First-principles data

Calculations on Ge–Te–S glass (35 at.% Ge, 34 at.% Te and 31 at.% S) with r2SCAN+rVV10 (remark: a learned potential made the glass) yield a harmonic vibrational heat capacity per unit mass at 100 K of 0.207 J g⁻¹ K⁻¹, a harmonic vibrational heat capacity per unit mass at 150 K of 0.250 J g⁻¹ K⁻¹, a harmonic vibrational heat capacity per unit mass at 200 K of 0.273 J g⁻¹ K⁻¹, a harmonic vibrational heat capacity per unit mass at 250 K of 0.287 J g⁻¹ K⁻¹, a harmonic vibrational heat capacity per unit mass at 300 K of 0.295 J g⁻¹ K⁻¹ and a harmonic vibrational heat capacity per unit mass at 400 K of 0.304 J g⁻¹ K⁻¹.